According to PBE+D4, a (001)-oriented surface of monoclinic GaAlO₃ (11.2 Å thick film) has an electron affinity of 5.83 eV.
According to vdW-DF, a sheet of GeBiSbTe₄ (R3m) (1L) (remark: doubtful: it includes the strain energy of another functional's geometry) has a formation energy of -0.08 eV/atom.
At the PBE level, MgCdZn₂SeTe₃ (Pm) shows a mean distance from Cd to its 4 nearest neighbours of 2.802 Å and a mean distance from Mg to its 4 nearest neighbours of 2.749 Å.
At the SCAN level, Mg4AsBr3Cl2 (P-62m) (remark: doubtful) shows a hole mass (harmonic mean over directions) of 2.980 m_e.
According to r²SCAN, Ag₂PdSn (Pmmn) has a density of states within about 0.2 eV of the Fermi level of 0.347 states/eV per atom.
According to PBEsol+U, zirconium titanate (I-4m2) has a volume of 12.9 Å³/atom.
At the PBE level, InAlBAs₃ (P3m1) shows a lowest optical phonon at the zone centre (negative if imaginary) of 46.29 cm⁻¹.
At the r²SCAN level, a neutral Si vacancy (next to 2 Co and 2 Ni) in Co3NiSi8 (Cmmm) (24-atom cell, from the pure elements) shows a formation energy of 2.54 eV.
At the PET-OMat-S (machine-learned potential) level, the (10-11) surface of ilmenite NiTiO3 (R-3) (8.4 Å film) shows a surface energy of 1.26 J/m2.
At the PBE level, a (001)-oriented surface of hafnium titanate (P2/c) (10.2 Å thick film) shows an ionization energy of 6.77 eV.
According to PBE, Cd substituting for Cu (Cd_Cu) in PtCuAl₄ (P4/mmm) (substituted fraction x = 1/4) has a density of states within about 0.4 eV of the Fermi level of 0.335 states/eV per atom.
At the PBE0@PBE level, a (11-20)-oriented surface of BaAgAs (P6₃/mmc) (9.0 Å thick film) shows a theoretical band gap of 1.57 eV.
According to r²SCAN, V substituting for Ti in TiPN3 (Amm2) (1 in 6) has a lattice constant a of 2.806 Å, a lattice constant b of 5.308 Å, a lattice constant c of 8.494 Å, a mean distance from the doped site to its 5 nearest neighbours of 1.941 Å and a change in volume per atom of -0.556 %.
At the r2SCAN+rVV10 level, InAl₅As₆ (Pmm2) shows a theoretical band gap of 1.54 eV.
At the PBE0@PBE level, a (100)-oriented surface of BAlN₂ (Pmn2₁) (9.9 Å thick film) shows a theoretical band gap of 4.78 eV.
According to PBE, a neutral Si vacancy in GeSi2N4 (I-42d) (28-atom cell, from the pure elements) has a formation energy of 10.21 eV.